Compound & System & Functional & Remark & ¹⁷O quadrupole coupling constant (C_Q) [MHz] \\
\hline
a-InGaZnO$_4$ (cooling rate 270 K/ps) & O atom (bonded to 2 In and 1 Zn at 1.93 to 2.11 Å), defect-free, quenched sample 2 & r²SCAN with semicore states & such values missed their lab check; a learned potential made the glass & 5.47 \\